Calculations on perovskite-phase BaTiO3 with Ga occupying 1 of the Ti sites and F occupying 1 of the O sites in 8 formula units (most stable arrangement identified, unstressed, Cm (No. 8), pseudo-cubic frame a ≤ b ≤ c, mechanically clamped monodomain at 0 K) with r2SCAN+rVV10 with PBEsol's Born charges and ε∞ (remark: this method missed its lab check; functionals disagree over twofold along one direction; the cell is polar, so this may be a frozen ferroelectric's response) yield a mean static relative permittivity of 80.5, a static dielectric constant ε0 in the a direction of 107, a static κ along the b axis of 107 and a static dielectric tensor component εcc of 27.1.
Calculations on HfO2 in the tetragonal P42/nmc structure with La replacing 6.25% of the cations, charge-balanced by vacancies on 1.56% of the O sites (Hf30La2O63 SQS supercell, one configuration, matched to the polar phase's (001) plane at -2% biaxial strain, own lowest-energy orientation) with r2SCAN+rVV10 (remark: this method missed its lab check; the tetragonal cell is distorted, and is tetragonal only on average) yield a mean static k value at fixed strain of 30.3, a static εr normal to the film (constant strain, C4 axis along the film normal) of 22.6, a smallest principal component of the clamped static dielectric tensor of 22.5, an intermediate principal static dielectric constant at constant strain of 30.1 and a maximum principal value of the clamped static dielectric tensor (constant strain) of 38.2.
With GGA-PBEsol, we obtain for perovskite CaTiO3:Y,Ta (1 Y_Ti + 1 Ta_Ti per 8 f.u.) (lowest-energy config. found, stress = 0, SG P1, pseudocubic a ≤ b ≤ c, single domain, 0 K, const. strain) (remark: the same calculation in r2SCAN+rVV10 missed its lab check; the cell is polar, so this may be a frozen ferroelectric's response; r2SCAN+rVV10 overestimates undoped CaTiO3's permittivity) a mean static relative permittivity of 130, a static dielectric constant ε0 in the a direction of 183, a static κ along the b axis of 116 and a static dielectric tensor component εcc of 90.6.
With r2SCAN+rVV10, we obtain for polar Pca2₁ orthorhombic HfO2 ((011) thin film under -2% biaxial strain) (remark: not checked against measurements) a mean static k value at fixed strain of 19.9, a film k value (static, out-of-plane, fixed strain) of 21.7, a ⟨ε∞⟩ of 4.75, a low-frequency dielectric constant along [100], the long axis, at constant strain of 17.5, an εb at fixed strain (static) of 21.9 and a static relative permittivity εr along the polar c-axis at constant strain of 20.4.
With r²SCAN, we obtain for ZrO2 in the tetragonal P42/nmc structure with Mg replacing 3.12% of the cations, charge-balanced by vacancies on 1.56% of the O sites (Zr31MgO63 SQS supercell, one configuration, matched to the polar phase's (001) plane at -3% biaxial strain, own lowest-energy orientation) (remark: the same calculation in r2SCAN+rVV10 missed its lab check) a mean static k value at fixed strain of 42.5, a static εr normal to the film (constant strain, C4 axis along the film normal) of 18.5, a smallest principal component of the clamped static dielectric tensor of 18.5, an intermediate principal static dielectric constant at constant strain of 49.1 and a maximum principal value of the clamped static dielectric tensor (constant strain) of 60.0.
Calculations on polar orthorhombic (Pca21) ZrO2 with Te on 3.12% of the cation sites (stress-free, one quasi-random Zr31TeO64 cell) with GGA-PBEsol yield a mean static k value at fixed strain of 27.1, a low-frequency dielectric constant along [100], the long axis, at constant strain of 24.0, an εb at fixed strain (static) of 29.8 and a static relative permittivity εr along the polar c-axis at constant strain of 27.5.
Calculations on Gd-doped polar orthorhombic Hf0.5Zr0.5O2 (Pca2₁) with Gd on 6.25% of cation sites and charge-compensating vacancies on 1.56% of O sites ((111) film, -1% epitaxial strain, one Hf15Zr15Gd2O63 SQS supercell) with LDA (remark: not checked against measurements) yield a mean static k value at fixed strain of 22.5, a film k value (static, out-of-plane, fixed strain) of 22.8, a ⟨ε∞⟩ of 5.27, a low-frequency dielectric constant along [100], the long axis, at constant strain of 19.6, an εb at fixed strain (static) of 23.9 and a static relative permittivity εr along the polar c-axis at constant strain of 24.1.
Calculations on TiO2:Zr (rutile, 1 Zr_Ti in 8 f.u.) (coherent (110) epilayer on SnO2, Cm symmetry, axes referred to the ideal rutile cell, a ≤ b, monodomain, constant-strain response at 0 K) with LDA (remark: the same calculation in r2SCAN+rVV10 missed its lab check; functionals give different space groups; for one orientation of the dopants; the cell is polar, so this may be a frozen ferroelectric's response; undoped rutile TiO2 comes out much too soft) yield a mean static relative permittivity of 125, an out-of-plane ε(0) of 95.5, a static dielectric constant ε0 in the a direction of 83.0, a static κ along the b axis of 83.0 and a static dielectric tensor component εcc of 209.
With LDA, we obtain for aluminum-doped Hf0.5Zr0.5O2, monoclinic P21/c polymorph, 6.25% cation-site substitution, 1.56% of O sites vacant as compensation (Hf15Zr15Al2O63 SQS supercell, one configuration, matched to the polar phase's (001) plane at +3% biaxial strain, own lowest-energy orientation) (remark: not checked against measurements) a mean static k value at fixed strain of 18.3, a static out-of-plane κ at fixed strain, long and twofold axes in the film plane of 20.2, a ⟨ε∞⟩ of 4.99, a smallest principal component of the clamped static dielectric tensor of 15.7, an intermediate principal static dielectric constant at constant strain of 18.7 and a maximum principal value of the clamped static dielectric tensor (constant strain) of 20.3.
With r2SCAN+rVV10 with PBEsol's Born charges and ε∞, we obtain for TiO2 (structure type: anatase) ((112)-oriented film under +3% biaxial strain, space group C2/c, axes of the ideal anatase cell with a ≤ b, single domain, 0 K, constant strain) (remark: this method missed its lab check) a mean static relative permittivity of 56.7, an out-of-plane ε(0) of 48.9, a static dielectric constant ε0 in the a direction of 69.8, a static κ along the b axis of 69.8 and a static dielectric tensor component εcc of 30.7.
With GGA-PBEsol, we obtain for N-doped Pca2₁ ZrO2 with N substituting on 3.12% of the anion sublattice and compensating O vacancies on 1.56% of O sites ((111) film, ε_biaxial = 0%, Zr32O61N2 per cell) (remark: not checked against measurements) a mean static k value at fixed strain of 26.3, a film k value (static, out-of-plane, fixed strain) of 26.8, a ⟨ε∞⟩ of 5.61, a low-frequency dielectric constant along [100], the long axis, at constant strain of 22.8, an εb at fixed strain (static) of 28.0 and a static relative permittivity εr along the polar c-axis at constant strain of 28.1.
Calculations on rutile-structured TiO2 with 1 lanthanum substituted for titanium and 1 interstitially incorporated lithium per 8 formula units (stress-free P1 phase, most stable arrangement tested, ideal rutile frame with a ≤ b, single-domain state at fixed strain and 0 K) with GGA-PBEsol (remark: the same calculation in r2SCAN+rVV10 missed its lab check; the rutile cell is partly reconstructed; the cell is polar, so this may be a frozen ferroelectric's response; undoped rutile TiO2 comes out much too soft) yield a mean static relative permittivity of 36.4, a static dielectric constant ε0 in the a direction of 27.4, a static κ along the b axis of 28.9 and a static dielectric tensor component εcc of 53.0.